| Formula | Space group | Method | Result |
|---|---|---|---|
| monoclinic CoFeGe2O6 | C2/c | r2SCAN+U | density-of-states mass of conduction electrons 0.36 mₑ; electron effective density of states (Nc) at 300 K 5.5e+18 cm⁻³; energy distance to the next-lowest conduction band with the same spin orientation 0.98 eV; m$_{h}$* 16 mₑ; effective hole mass for density of states calculations 12 mₑ; valence band effective density of states N$_{v}$ at 300 K 1e+21 cm⁻³ |
| Ca$_{2}$CdSnBr$_{8}$ | P2/m | r2SCAN+rVV10 | density-of-states mass of conduction electrons 2.0 mₑ; electron effective density of states (Nc) at 300 K 7.3e+19 cm⁻³; CB1–CB2 separation 0.26 eV; m$_{h}$* 0.99 mₑ; effective hole mass for density of states calculations 1.2 mₑ; valence band effective density of states N$_{v}$ at 300 K 3.3e+19 cm⁻³ |